Computed values

* BaInSn₄ (space group No. 71): DFT (r2SCAN) unscreened plasma frequency 4.29 eV, v_F,rms 7.85 ×10⁵ m/s, bulk resistivity × electron mean free path 22.8 ×10⁻¹⁶ Ω m², minimum plasma frequency 2.82 eV, maximum plasma frequency 4.98 eV, ρλ product along the best axis 17.2 ×10⁻¹⁶ Ω m²
* Zr3TiCo3 (space group C2/m): DFT (r2SCAN) rigidity modulus 39.5 GPa, Young modulus 108 GPa, Poisson ratio (ν) 0.36, crystallographic density D_x 7.20 g cm⁻³, bulk modulus B 131 GPa, universal elastic anisotropy (A_U) 0.77
* Rb₂SnTe₅ (space group No. 140): r²SCAN+rVV10 incompressibility 20 GPa
* Ba₈Sr₆Ni (space group No. 148): DFT (r2SCAN) net magnetization 0.018 T, P(E_F) 24 %
* Rh3Bi2S2 (space group R-3m): DFT (r2SCAN) magnetization M 0.00 Bohr magnetons per atom
* HfZr₂NiCu₂In₃ (space group No. 38): DFT (r2SCAN) lightness (L*) 78, a* -4, b* 5, C*_ab 6
* Ca5Sb2 (space group C2/c): r²SCAN+rVV10 magnetization M 0.28 Bohr magnetons per atom
* Ti₂PdZn (space group No. 139): DFT (r2SCAN) rigidity modulus 43.8 GPa, Young modulus 119 GPa, Poisson ratio (ν) 0.35, crystallographic density D_x 7.20 g cm⁻³, bulk modulus B 133 GPa, universal elastic anisotropy (A_U) 2.5